Computed values

formula & symmetry & system & method & remark & result \\
\hline
MgCd$_{4}$ZnTe$_{6}$ & P3m1, trigonal & thallium atom occupying a cadmium lattice site (site 3 of 4), 1/12 substitution & PBEsol & doubtful & net spin magnetization integrated over the cell 0.333 μB; largest local spin magnetic moment μ$_{spin}$ 0.056 μB \\
alpha-CaB$_{2}$H$_{8}$ & Fddd, orthorhombic & neutral calcium self-interstitial, 44 atoms per supercell & vdW-DF-cx & - & net spin magnetization integrated over the cell 0.000 μB; largest local spin magnetic moment μ$_{spin}$ 0.000 μB \\
cubic perovskite TlMnCl3 & Pm-3m & Br substituting for Cl, 1 in 18 & r²SCAN+rVV10 & - & net spin magnetization integrated over the cell 0.000 μB; largest local spin magnetic moment μ$_{spin}$ 4.513 μB \\
Sc$_{5}$AlN$_{6}$ & Pmmm, orthorhombic & neutral scandium monovacancy (site 3 of 3), 48 atoms per supercell & SCAN & doubtful: the moment doesn't fit the electron count, so bands are partly filled on this k-mesh & net spin magnetization integrated over the cell 1.25 μB; largest local spin magnetic moment μ$_{spin}$ 0.200 μB \\
2H-molybdenum diselenide & - & lithium atom occupying a molybdenum lattice site, 1/8 substitution & B1WC & doubtful: the moment doesn't fit the electron count, so bands are partly filled on this k-mesh & net spin magnetization integrated over the cell 2.5 μB; largest local spin magnetic moment μ$_{spin}$ 0.424 μB \\
Mo$_{3}$VS$_{6}$Se$_{2}$ & P-6m2, hexagonal & neutral molybdenum-on-sulfur antisite defect (site 2 of 3), 36 atoms per supercell & r²SCAN+rVV10 & - & net spin magnetization integrated over the cell 4.914 μB; largest local spin magnetic moment μ$_{spin}$ 1.940 μB \\
Nb$_{4}$Co$_{5}$Sb$_{5}$ & I-4, tetragonal & neutral antimony-on-cobalt antisite defect (7-fold site), 28 atoms per supercell & r2SCAN & doubtful: the moment doesn't fit the electron count, so bands are partly filled on this k-mesh & net spin magnetization integrated over the cell 1.109 μB; largest local spin magnetic moment μ$_{spin}$ 0.283 μB \\
4H-lead diiodide & P6$_{3}$mc, hexagonal & bismuth atom occupying a lead lattice site, x_Bi = 12.5% & rSCAN & doubtful: the moment doesn't fit the electron count, so bands are partly filled on this k-mesh & net spin magnetization integrated over the cell 0.559 μB; largest local spin magnetic moment μ$_{spin}$ 0.269 μB \\
Hg$_{7}$STe$_{6}$ & I-4m2, tetragonal & neutral mercury-on-tellurium antisite defect (site 3 of 3), 28 atoms per supercell & LDA & doubtful & net spin magnetization integrated over the cell 0.000 μB \\
chalcopyrite copper gallium selenide & - & molybdenum atom occupying a gallium lattice site, x_Mo = 25% & PBEsol & - & net spin magnetization integrated over the cell 0.917 μB; largest local spin magnetic moment μ$_{spin}$ 0.658 μB \\
Mg2Cd5S5Se2 & Cm & neutral Mg vacancy (next to 3 S and 1 Se), 28-atom cell & PBEsol & doubtful: it relaxed to a cell whose proportions differ from the given one's by over 8% & net spin magnetization integrated over the cell 0.661 μB; largest local spin magnetic moment μ$_{spin}$ 0.154 μB \\
cesium nickel trifluoride (CsNiF$_{3}$) & R3m, rhombohedral & neutral nickel monovacancy (site 2 of 2), 30 atoms per supercell & r2SCAN & - & net spin magnetization integrated over the cell 4 μB; largest local spin magnetic moment μ$_{spin}$ 2.120 μB \\